DFT results

Calculations on the reaction C2H4(g) → C2H4* (addition to dangling bonds; one C atom bonds to each site) at neighbouring atoms of two dimers in one row (bare Si and bare Si) on clean silicon (001) surface with a 2×1 reconstruction (2.36 nm² cell) with transition-state theory on rev-vdW-DF2//r2SCAN+rVV10 (remark: r2SCAN+rVV10 missed its lab check on barriers; a state with two lone dangling bonds may have a lower, spin-polarized form) yield a log10[k(1000 °C)/s⁻¹], starting from the adsorbed state of 12.1.